Crystal & Space group & System & Method & Remark & Result \\
\hline
Y2La2O & P4/mmm & - & r2SCAN+D3(BJ) & - & DOS within ~0.4 eV of E_F 0.907 states/eV per atom \\
PrHI2 & P63/mmc & - & rVV10+SOC & - & net magnetic moment μ 0.50 μB/atom \\
Sn2BeMgAs4 & I-4 & - & SOGGA11 & - & formation energy from the elements -0.26 eV/atom \\
LiKGeCl6 & F-43m & - & mTASK & - & average electron effective mass 0.68 m_e \\
AlCu3 & I4/mmm & - & SG4 & - & cell volume per atom 12.0 Å³ per atom \\
Co3CdO4 & P-4m2 & - & HSE06 & not the ground state & net magnetic moment μ 1.12 μB/atom \\
PtSr2O4 & Cmmm & - & PBEsol & without LO-TO splitting & maximum zone-center phonon frequency (no LO-TO splitting) 525 cm^-1 \\
LiBa2AgSb2 & P-6m2 & - & LDA & - & calculated energy band gap 0.22 eV \\
hcp Cu & P6_3/mmc & - & LDA+SOC & - & DOS within ~0.2 eV of E_F 0.326 states/eV per atom; average electron speed at the Fermi level 9.934 10⁵ m/s \\
Ga3BSb4 & P-4m2 & - & r2SCAN0 & - & calculated lowest direct bandgap 1.225 eV \\
rock-salt CdS & - & biaxial ε_∥ = +0.5%, (110) plane & rVV10 & - & elastic strain energy 0.410 meV/atom; average in-plane stress (tensile positive) 0.620 GPa \\
V6CO2 & P-31m & - & PBEsol & - & DOS within ~0.2 eV of E_F 0.783 states/eV per atom; arithmetic mean of the Voigt and Reuss shear moduli 103.2 GPa; E_VRH 273.1 GPa; elastic modulus C11 374.9 GPa; elastic modulus C12 183.7 GPa; elastic modulus C13 205.5 GPa \\